{"formula": "amorphous InGaZnO4 of low density (5.53 g/cm³)", "case": "O atom (bonded to 1 Ga and 2 Zn; to 2 Ga and 1 Zn without the defect; 3.50 Å from the defect) at an O vacancy holding one H (charge +1; as H on metal; the missing O was bonded to 2 In, 1 Ga and 1 Zn; nearest metals Ga at 1.8 Å, In at 2.2 Å, In at 2.6 Å, Zn at 3.6 Å and Zn at 3.7 Å)", "xc": "HSE06 on r2SCAN geometries", "remark": "such values missed their lab check; a learned potential made the glass; includes a lasting rearrangement of the glass", "NQCC C_Q for ¹⁷O [MHz]": 4.16}